| Crystal | Space group | Method | Result |
|---|---|---|---|
| H–Si(NH)–O–Si(O)–OCH3 dimer configuration (ε = −1%) | - | GGA-PBE | strain and crowding energy 1.65 eV per dimer; ionisation energy 3.91 eV |
| calcium ferrite-type NaScTiO4 | - | r²SCAN | density 3.84 g/cm³; energy above competing phases 25 meV/atom; cohesive energy 6.25 eV/atom |
| CaIn2Se4 | I-4 | HSE06+D3 | calculated least direct gap 2.68 eV; density 5.14 g/cm³; energy above competing phases 80 meV/atom |
| LuMg2 | P4/nmm, No. 129 | GGA-PBE | volume 24.9 Å³/atom |